WC-type NbN / rVV10 / N(E) within ~0.4 eV of E_F: 0.121 states/eV per atom
ZrMo2 (space group I41/amd), neutral Zr vacancy, under -0.8% of biaxial strain in the (001) plane, 24-atom cell / DFT (PBEsol) / N(E) within ~0.4 eV of E_F: 0.858 states/eV per atom
Nb2CAl (space group R-3m), Ga substituting for Al, 14.3% Ga / DFT (PBE) / N(E) within ~0.4 eV of E_F: 0.536 states/eV per atom
monoclinic GaAl (space group #6), neutral missing gallium atom (VGa) (next to 5 Al and 7 Ga), supercell size: 32 atoms / DFT (PBE) / N(E) within ~0.4 eV of E_F: 0.367 states/eV per atom
trigonal SnMoS2Se2 (space group #156) / optB88-vdW / N(E) within ~0.4 eV of E_F: 0.212 states/eV per atom
face-centered cubic Ag, neutral interstitial oxygen (O(i)), supercell size: 27 atoms / rev-vdW-DF2 (remark: doubtful) / N(E) within ~0.4 eV of E_F: 0.306 states/eV per atom
cubic CuAu3Ag2Sn2 (space group #224) / r2SCAN+rVV10 / N(E) within ~0.4 eV of E_F: 0.236 states/eV per atom
trigonal Mo3CrN4 (space group #164), neutral missing molybdenum atom (VMo) (site 1 of 2), supercell size: 32 atoms / r2SCAN+rVV10 / N(E) within ~0.4 eV of E_F: 0.399 states/eV per atom / spin polarisation of the electronic states near the Fermi level: 2.56 % / cell spin magnetic moment: 10.92 μB / largest local spin magnetic moment μ_spin: 2.263 μB